DFT results

At the GGA-PBEsol level, the band of the rock of CH3 bonded to N (mixed with the symmetric N-C stretch of CH3 bonded to N; the 5th highest in wavenumber of 5 such; one mode per cell) at the reacting site after the step O-H* + SiMe2(NMe2)2 → O-SiMe(NMe2)2* + CH4 on α-cristobalite SiO2(101) with 4.9 single silanols per nm² (1.6 nm² cell) (remark: not checked against measurements; the product may have lower forms) shows an infrared intensity per cell for polarization perpendicular to the surface of 53 km/mol.
According to rev-vdW-DF2, the band of the antisymmetric C-H stretch of CH2 bonded to C and N (the lower in wavenumber of 2 such; one mode per cell) at the reacting site after the step O-H* + Hf(NEtMe)4 → O-Hf(NEtMe)3* + HNEtMe on Si(100)-2×1 saturated with one OH and one H per dimer (OH groups aligned on one side of the row) (cell area 1.2 nm²) (remark: not checked against measurements; the product may have lower forms) has an infrared intensity per cell for polarization perpendicular to the surface of 8.6 km/mol.
At the GGA-PBEsol level, the band of the antisymmetric C-H stretch of CH3 bonded to N (the higher in wavenumber of 2 such; 4 modes per cell) at the reacting site after the step Hf(NEtMe)4 → Hf(NEtMe)3* + NEtMe* on bare (0001) surface of β-Si$_3$N$_4$ (cell area 1.5 nm²) (remark: not checked against measurements; the product may have lower forms; rough, from few k-points) shows an infrared intensity per cell, sum of the two in-plane polarizations of 130 km/mol.
At the GGA-PBEsol level, the band of the skeletal bend at Hf bonded to three Cl and two O (mixed with the antisymmetric Hf-O stretch of O bonded to three Hf; skeletal bend at Hf bonded to Cl and six O; the higher in wavenumber of 2 such; one mode per cell) at the reacting site after the step HfCl4 → HfCl3* + Cl* on clean ($\bar{1}$11) surface of HfO$_2$ in the monoclinic phase (cell area 1.3 nm²) (remark: not checked against measurements; the product may have lower forms; less sure, as it couples to atoms that were held; rough, from few k-points) shows an infrared intensity per cell, sum of the two in-plane polarizations of 130 km/mol.
At the GGA-PBEsol level, the band of the umbrella of CH3 bonded to O (mixed with the C-C stretch of CH bonded to two C; one mode per cell) at the reacting site after the step O-H* + Hf(MeCp)2Me(OMe) → O-Hf(MeCp)2(OMe)* + CH4 on surface-hydroxylated α-Al$_2$O$_3$(0001) with bridge-bonded OH at an areal density of 15.3 nm⁻² (cell area 1.4 nm²) (remark: not checked against measurements; the product may have lower forms; rough, from few k-points) shows an infrared intensity per cell, sum of the two in-plane polarizations of 3.6 km/mol.
At the rev-vdW-DF2 level, the band of the rock of CH3 bonded to Si (mixed with the antisymmetric Si-C stretch of CH3 bonded to Si; the 3rd highest in wavenumber of 3 such; 2 modes per cell) at the reacting site after the step O-H* + SiMe3(NMe2) → O-SiMe3* + HNMe2 on hydroxylated MgO(111), with 13.1 bridging OH per nm² (cell area 0.9 nm²) (remark: not checked against measurements; the product may have lower forms) shows an infrared intensity per cell for polarization perpendicular to the surface of 0.0 km/mol.